DFT results

[optB88-vdW//rev-vdW-DF2] surface reaction Ru(CH2CHCHCH2)(CO)3* + O* ⟶ Ru(CO)3* + CH2CHCHCH2O* on the Ru(0001) slab (remark: this method puts whole depositions too far uphill): ΔE_rxn (species adsorbed separately) = 0.84 eV